We ran PBEsol+SOC on LaIr3B2 in P6/mmm and found that its phonon energy at which the cumulative resistivity at 77 K reaches 50% of its total is 7.8 meV.
When Ba2PtIrN2 (barium platinum iridium nitride) in Pmmm is calculated with DFT-r2SCAN, the phonon energy at which the cumulative resistivity at 77 K reaches 50% of its total is 12 meV.
When Y2B3C2 in Cmmm is calculated with DFT-r2SCAN, the phonon energy at which the cumulative resistivity at 77 K reaches 50% of its total is 20 meV.
We ran DFT-r2SCAN on intermetallic Sr3In5 in Cmcm and found that its phonon energy at which the cumulative resistivity at 77 K reaches 50% of its total is 10 meV.
When Zr6C3O2 in C2/m is calculated with DFT-r2SCAN, the phonon energy at which the cumulative resistivity at 77 K reaches 50% of its total is 22 meV.
When skutterudite-type nickel triphosphide is calculated with DFT-r2SCAN, the phonon energy at which the cumulative resistivity at 77 K reaches 50% of its total is 24 meV.
We ran DFT-r2SCAN on YTaB4 in P6/mmm and found that its phonon energy at which the cumulative resistivity at 77 K reaches 50% of its total is 20 meV.
We ran DFT-r2SCAN on SrRu2B2 (strontium ruthenium boride) in I4/mmm and found that its phonon energy at which the cumulative resistivity at 77 K reaches 50% of its total is 12 meV.
When Nb6Ni16Ge7 (niobium nickel germanide) in Fm-3m is calculated with DFT-r2SCAN, the phonon energy at which the cumulative resistivity at 77 K reaches 50% of its total is 16 meV.
We ran PBEsol+SOC on Pt5ZnP (platinum zinc phosphide) in P4/mmm and found that its phonon energy at which the cumulative resistivity at 77 K reaches 50% of its total is 9.7 meV.
When ZrCo2Si2 (zirconium cobalt silicide) in I4/mmm is calculated with DFT-r2SCAN, the phonon energy at which the cumulative resistivity at 77 K reaches 50% of its total is 19 meV.
We ran DFT-r2SCAN on intermetallic CaYPt2 in P4/mmm and found that its phonon energy at which the cumulative resistivity at 77 K reaches 50% of its total is 7.5 meV.